Ba3Nb2O8 (R-3m), on the lattice of Sr3Nb2O8 by SG4 -> harmonic mean of the directional hole effective masses 1.269 mₑ
K2AgYb3S6 (C2/m) by r2SCAN -> calculated density 5.238 g/cm3, lattice angle β of the conventional cell 108.1 °
La4SnSe3 (lanthanum tin selenide) (#139), -0.75% [110] uniaxial strain by PET-OMat-S (machine-learned potential) -> volume 30 Å³/atom
intermetallic LuGaSn2 (#129) by MS-PBEl -> theoretical bandgap energy 0.0 eV
ordered RbTa0.5Nb0.5O3 (#44), constrained to the K2TaNbO6 lattice by HSE06 -> theoretical bandgap energy 3.5 eV
CaH2S2 (P-3m1) by AFQMC -> crystal binding energy relative to isolated atoms 3.572 eV per atom
Y6UO12 (yttrium uranium oxide) (#148) by r2SCAN (remark: doubtful: it includes the strain energy of another functional's geometry) -> formation energy from the elements -3.9 eV per atom
HfTi2Te6 (hafnium titanium telluride) (#162), P-31m configuration, 33% heteroatomic pairs by BEEF-vdW -> volume 30 Å³/atom
Sr2CuO2ClI (I4mm) by r2SCAN -> formation energy from the elements -2.2 eV per atom
ordered Cd0.4Zn0.6S0.6Te0.4 (#160) by r2SCAN+rVV10 -> formation energy from the elements -0.7 eV per atom
CdAsP (I212121) by HSE06 -> theoretical minimum direct energy gap 1.773 eV
Hf3ZrCN2 (R3m) by r2SCAN (remark: doubtful: it includes the strain energy of another functional's geometry) -> formation energy from the elements -1.5 eV per atom
Ti4CrN4 (titanium chromium nitride) (#87), +2.4% (001) biaxial strain by CHGNet 0.3.0 (machine-learned potential) -> volume 11 Å³/atom
B1 HfN by r2SCAN -> near-Fermi-level density of states (DOS, window half-width ≈ 0.2 eV) 0.293 states/eV per atom, ⟨vF⟩ 11.21 10⁵ m/s
intermetallic NiCuSn2 (#11) by PET-OMat-S (machine-learned potential) -> modulus of rigidity (Hill average) 33.03 GPa, E_Hill 88.21 GPa, polycrystalline Poisson's ratio ν (Hill average) 0.336, longitudinal sound velocity vl (polycrystalline) 3.966 km/s, aggregate shear-wave velocity VS 1.973 km/s, θD from elastic constants 253.4 K
Mn2CrB6 (manganese chromium boride) (#191) by PBEsol -> net magnetic moment μ 0.5 μ_B/atom
ordered Rb0.5K0.5GeH3 (#6) by PBEsol -> theoretical minimum direct energy gap 2.450 eV
Pt3V2S4Se6 (#156), -0.75% (0001) biaxial strain by r2SCAN+D3(BJ) -> net magnetic moment μ 0.2 μ_B/atom
Hf2TiW3C2 (hafnium titanium tungsten carbide) (#156) by LDA -> near-Fermi-level density of states (DOS, window half-width ≈ 0.2 eV) 0.941 states/eV per atom
Ga6AsBi5 (#21), constrained to the Ga6AsSb5 lattice by PBEsol -> near-Fermi-level density of states (DOS, window half-width ≈ 0.4 eV) 0.075 states/eV per atom
SrLaZn2Si2 (strontium lanthanum zinc silicide) (#12) by PBEsol -> volume 22 Å³/atom
Ti3SiB (#63), constrained to the Ti3SiC lattice by r2SCAN -> incompressibility 184 GPa
intermetallic Zr4Mg (#12) by PET-OMat-S (machine-learned potential) -> modulus of rigidity (Hill average) 24.66 GPa, E_Hill 65.88 GPa, polycrystalline Poisson's ratio ν (Hill average) 0.336, longitudinal sound velocity vl (polycrystalline) 4.211 km/s, aggregate shear-wave velocity VS 2.094 km/s, θD from elastic constants 246.1 K
Cs2CaPb2Te4 (C2/m) by LDA -> theoretical bandgap energy 0.7 eV